DFT results

Q: What does r2SCAN give for Ag$_2$SiS$_3$ (Cc)?
A: The mean distance from the Si site to its 4 nearest neighbours is 2.150 Å.

Task: estimate the rev-vdW-DF2 result for SiH4 (C2/c).
Answer: mean distance from the Si site to its 4 nearest neighbours 1.492 Å